First-principles data

Formula  Symmetry  Case  Theory  Result
Cd2SeTe  R3m  (0001) in-plane biaxial strain of -1%  Stillinger-Weber (force field)  softest optical mode frequency at q = 0 (negative if unstable) 62.80 1/cm
InGaSeTe  Ima2  (001) in-plane biaxial strain of -3.6%  r2SCAN  energy difference ΔE with respect to the unstrained lattice 13.25 meV/atom; mean in-plane stress σ∥ (positive = tensile) -1.993 GPa